DFT results

missing C atom near the SiO2/4H-SiC(11-20) interface, 6.9 Å into the 4H-SiC from interface 1, at a site bonded to 4 Si by TASK (remark: one site in one model; shallow levels aren't counted) → stable charge state at the VBM of 4H-SiC 2 e, stable charge q for a Fermi energy at the 4H-SiC conduction-band edge -2 e